Within DFT-r2SCAN, TaN (space group P-6m2) (WC-type structure, under a constant hydrostatic pressure of 8 GPa, in tension along [0001], other stresses relaxed, stress and strain counted from the hydrostatic state) is found to have a length of the most stretched Ta–N bond at 0% tensile strain of 2.210 angstrom, a length of the most stretched Ta–N bond at 1% tensile strain of 2.217 angstrom, a length of the most stretched Ta–N bond at 2.5% tensile strain of 2.228 angstrom, a length of the most stretched Ta–N bond at 5% tensile strain of 2.247 angstrom, a length of the most stretched Ta–N bond at 7.5% tensile strain of 2.267 angstrom and a length of the most stretched Ta–N bond at 10% tensile strain of 2.288 angstrom.